{"compound": "ZnSnO2", "system": "sheet", "method": "PBE+D3(BJ)", "formation energy [eV per atom]": -1.08}
{"compound": "In2O3", "space_group": "P3121", "system": "+0.5% biaxial strain in the (11-20) plane", "method": "RPBE", "mean electron effective mass [electron masses]": 0.13, "expt.": "unstrained In2O3 (cubic, Ia-3): electron mass 0.3 m_e"}
{"compound": "HfNbTi2O8", "space_group": "Cmm2", "system": "+2% uniaxial strain along [100]", "method": "r2SCAN", "net magnetic moment [μB per atom]": 0.08}
{"compound": "Cu4Zn4AsP3", "space_group": "P-43m", "system": "+1.5% biaxial strain in the (001) plane", "method": "LDA", "volume [Å³ per atom]": 14.6}
{"compound": "Ge3SiO8", "space_group": "P2", "system": "+0.5% biaxial strain in the (001) plane", "method": "PBE", "energy relative to the unstrained cell [meV/atom]": 0.503, "mean in-plane stress, positive in tension [GPa]": 2.144}
{"compound": "Lu2F3Cl3", "space_group": "P-6m2", "method": "HSE06", "calculated smallest direct gap [eV]": 5.990}
{"compound": "BaPbOS", "space_group": "R3m", "method": "PBE", "lattice constant a [Å]": 4.119, "lattice constant c [Å]": 20.47, "density [g/cm³]": 6.503, "mean distance to the nearest neighbour [Å]": 2.769, "shortest distance from Pb to its first shell of neighbours [Å]": 2.879, "longest distance from Pb to its first shell of neighbours [Å]": 2.953}
{"compound": "SnGe4SeTe4", "space_group": "Cm", "system": "-3% biaxial strain in the (100) plane, other dimensions held", "method": "SCAN", "remark": "doubtful", "calculated band gap [eV]": 0.21}
{"compound": "MoSi3C4", "space_group": "P3m1", "method": "PBEsol", "lowest optical phonon at the zone centre (negative if imaginary) [cm⁻¹]": 74.50}
{"compound": "IrCo2Pt", "space_group": "C2/m", "system": "+2% biaxial strain in the (001) plane", "method": "PBEsol", "calculated band gap [eV]": 0.00}
{"compound": "SnMoSe4", "space_group": "Pmma", "system": "at 2 GPa", "method": "rVV10", "lattice constant a [Å]": 11.67, "lattice constant b [Å]": 3.524, "lattice constant c [Å]": 6.833, "density [g/cm³]": 6.270, "mean distance to the nearest neighbour [Å]": 2.601, "mean distance from the Sn site to its 6 nearest neighbours [Å]": 2.892}
{"compound": "VTe2", "system": "2D form", "method": "PBEsol", "remark": "doubtful", "lattice constant a [Å]": 3.489}